Crystal; Space group; Case; Functional; Remark; Mean electron mass [m_e]
triclinic ordered Sn1.25Ge0.25Si1.5N4; P1; -; DFT-r2SCAN; -; 0.35
SrY2F8; C2/m; -; DFT-r2SCAN; -; 1.01
orthorhombic AgPbI3; Cmc21; two-dimensional crystal, 2 ML; rev-vdW-DF2; -; 0.40
scheelite-type strontium molybdate; -; -; DFT-PBEsol; -; 2.27
triclinic ordered BeAl0.5Ga0.5SiN3; P1; -; DFT-PBEsol; -; 0.38
triclinic Ag6Ga4Al2Se9S3; P1; -; DFT-PBEsol; -; 0.10
monoclinic ordered Sr2Mg0.5Zn0.5SbAs; Cm; -; DFT-r2SCAN; -; 0.17
orthorhombic ordered HfS0.5Se1.5; Pmn21; -; optB88-vdW; -; 0.55
Mg4VO5; I4/m; -; optB88-vdW; not the ground state; 0.35
trigonal Rb2LiCrI6; P-3m1; -; TASK; doubtful; 1.30
tetragonal BeIn2SiN4; I-42m; -; EV93; -; 0.22
BeS; P-3m1; -; rev-vdW-DF2; -; 0.53
Mg6TeSe5; C2/m; -; HSE12; doubtful; 0.27
monoclinic magnesium metavanadate; C2/m; -; rSCAN; doubtful; 3.00
tetragonal ThNAt; P4/nmm; -; r2SCAN+D3(BJ); -; 0.78
monoclinic In2HfSiO7; Cm; -; DFT-r2SCAN; -; 0.42
hexagonal CaZnPH; P63mc; -; HISS; -; 0.39
monoclinic ordered Al1.5In0.5O3; Cm; -; DFT-PBEsol; -; 0.34
monoclinic ordered Cs0.5Rb0.5KPtTe2; C2; -; DFT-HSE06; doubtful; 0.43
monoclinic Nb2Sn3S10; C2/m; -; rev-vdW-DF2; -; 0.56
monoclinic CdPSe2S; C2/m; -; LDA+SOC; -; 0.21
orthorhombic Cu2LaSbO2SSe; Imm2; -; DFT-PBEsol; -; 0.37
orthorhombic ordered Ba0.5Sr0.5Sn2O3; Amm2; -; SCAN; -; 0.21
Al3GaPAs3; Cm; -; DFT-PBEsol; -; 0.12
rhombohedral TaS2H; R3m; -; TASK; doubtful; 0.69
orthorhombic Pb6Te3Se2S; Pmm2; -; r2SCAN+rVV10; doubtful; 0.17
trigonal SbTeBr; P3m1; two-dimensional crystal, 1 ML; r2SCAN+D3(BJ); -; 0.16
monoclinic In4Ga2Te3Se3; Cm; -; DFT (LDA); -; 0.10
monoclinic PbGaF5; C2/c; -; AM05; -; 0.56
orthorhombic CdSnSCl2; Cmcm; two-dimensional crystal, 1 ML; DFT-HSE06; doubtful; 0.61
monoclinic Pb4SnS5; C2/m; -; DFT-r2SCAN; doubtful; 0.15
tetragonal LiCuAg2Cl4; I-42m; -; PBEsol+U; -; 0.36